First-principles data

According to PET-MAD-S 1.6+D3(BJ) (machine-learned potential), orthorhombic Si$_2$CN$_4$ (100) in Aea2, No. 41 (13.8 Å thick film) has a surface energy σ of 1.50 J/m². At the EAM (force field) level, orthorhombic TaW (010) in Cmmm, No. 65 (13.8 Å thick film) shows a surface energy σ of 2.26 J/m². According to PBEsol, ferroelectric LiTaO$_3$ (11-20) in R3c, No. 161 (10.3 Å thick film) has a surface energy σ of 1.34 J/m². According to rSCAN, rhombohedral CdSnAs$_2$ (11-20) in R-3m, No. 166 (8.0 Å thick film) (remark: doubtful: it includes the strain energy of another functional's geometry) has a surface energy σ of 0.50 J/m². At the PBEsol level, monoclinic TiTaSi$_4$ (100) in C2/m, No. 12 (20.4 Å thick film) shows a surface energy σ of 1.72 J/m². According to r2SCAN+D3(BJ), the (010) surface of GaAl2P2As in Imm2 (7.8 Å film) has a surface energy σ of 1.07 J/m². According to PBEsol, hexagonal La$_2$O$_3$ (0001) (12.1 Å thick film) has a surface energy σ of 0.77 J/m². According to PBEsol, rhombohedral CoPd (11-20) in R-3m, No. 166 (5.3 Å thick film) has a surface energy σ of 2.07 J/m².